First-principles data

In-Zn-O in the amorphous phase (In:Zn at. ratio 2:1), O atom (neighbours Zn at 1.92 Å (which has 3 O), In at 2.06 Å (6 O), In at 2.09 Å (4 O); 2.63 Å from the defect) at an O vacancy (charge +2; the missing O was bonded to 3 In; nearest metals In at 2.4 Å, In at 2.5 Å, Zn at 2.8 Å, In at 3.2 Å and In at 3.4 Å) by r2SCAN with half a core hole (remark: such values missed their lab check; a learned potential made the glass) => O K-edge NEXAFS onset shift referenced to the same atom without the defect 0.05 eV, shift of the intensity-weighted mean energy of the O K-edge absorption vs. the same atom with the defect absent -0.25 eV
anatase titanium(IV) oxide, copper incorporated on the titanium sublattice, total magnetization (μB): 3 for q = 0, 2 for q = -1 by r²SCAN (remark: the same atoms are lower as another defect; such energies were too low in their lab check) => Eem for electron capture at q = 0 (vertical, if radiative) 1.45 eV